First-principles data

compound & symmetry & case & experiment & theory & calculated lowest direct band-gap energy E$_{dir}$ [eV] \\
\hline
HfZrS4 & Cmmm & - & - & GGA-PBEsol & 0.247 \\
Al$_2$AsSb & P3m1 & using the Ga$_2$AsSb cell parameters & - & LDA & 0.519 \\
Mg2GaVP4 & I-4 & -1% biaxial strain in the (100) plane & - & r2SCAN+D3(BJ)-ATM & 0.764 \\
double perovskite Ba2MgWO6 & Fm-3m & +0.8% biaxial strain in the (001) plane & - & GGA-PBEsol & 2.909 \\
WSeS & - & isolated sheet & - & HSE & 2.128 \\
wurtzite AlP & - & - & AlP (F-43m): smallest direct gap 3.56 eV (300 K) & r2SCAN0 & 4.147 \\
GeSi2 & P-3m1 & +2% biaxial strain in the (0001) plane, other dimensions held & - & HSE06@PBE & 1.470 \\
CdTeMoO$_6$ & P$\bar{4}$2$_1$m & ε$_{biax}$ = +2% in the (001) plane & unstrained CdTeMoO6 (tetragonal, P-421m): band gap 3.59 eV & LDA & 3.023 \\